Within r2SCAN+U, MnSnF4 (P-1) is found to have a compression modulus of 25 GPa.